First-principles data

- Li4ZrF8 in Pnma: r2SCAN meta-GGA b-axis hole effective mass 1.5 m_0, hole effective mass along a 22 m_0, m_h* along c 44 m_0
- Pd4MgCa2Sb3 in P-4m2: r2SCAN meta-GGA bulk modulus 83 GPa
- C3H3NO2S2 in P2_1/c: r2SCAN+rVV10 electron effective mass 8.20 m_0
- KTl2Cl4 in C2/m: r2SCAN+rVV10 hull distance 67 meV/atom, E_coh per atom 2.97 eV atom⁻¹, calculated density 4.38 g/cc, formation energy per atom including spin-orbit coupling -1.368 eV atom⁻¹